Simulation summary

Q: What does DD-PBE0 on HSE06 geometries give for the Li_Ga–V_N center in hexagonal GaN (spin-1/2 center with charge 0, near-Cs symmetry) (remark: this charge is never the stable one)?
A: The net spin on all the Ga atoms is 0.61 electrons, the net spin on all the Li atoms is 0.06 electrons and the net spin on all the N atoms is 0.34 electrons.

Q: What does PBEsol on HSE06 geometries give for Ga on Si's site next to S on O's site in α-quartz SiO2 in P3221 (charge +2, spin 1/2, about C1 symmetry)?
A: The net spin on all the Ga atoms is 0.00 electrons, the net spin on all the O atoms is 0.33 electrons, the net spin on all the S atoms is 0.66 electrons and the net spin on all the Si atoms is 0.01 electrons.

Q: What does PBEsol on HSE06 geometries give for O on P's site next to interstitial H in zinc-blende GaP in F-43m (charge +1, spin 1/2, about Cs symmetry) (remark: this charge is never the stable one)?
A: The net spin on all the Ga atoms is 0.44 electrons, the net spin on all the H atoms is 0.22 electrons, the net spin on all the O atoms is 0.06 electrons and the net spin on all the P atoms is 0.28 electrons.

Q: What does r2SCAN on HSE06 geometries give for the Ga_Ge–V_O center in argutite (GeO2) (spin-1/2 center with charge 0, near-Cs symmetry) (remark: this charge is never the stable one)?
A: The net spin on all the Ga atoms is 0.07 electrons, the net spin on all the Ge atoms is 0.48 electrons and the net spin on all the O atoms is 0.44 electrons.

Q: What does r2SCAN on HSE06 geometries give for the Ga_Hf–W_Hf center in Hf1 O4 Zr1 in Pc, no. 7 (polar orthorhombic phase, Hf and Zr on alternating (001) planes, -1 charge state, spin S = 1, ≈C1 symmetry)?
A: The net spin on all the Ga atoms is 0.01 electrons, the net spin on all the Hf atoms is 0.03 electrons, the net spin on all the O atoms is 0.42 electrons, the net spin on all the W atoms is 1.46 electrons and the net spin on all the Zr atoms is 0.08 electrons.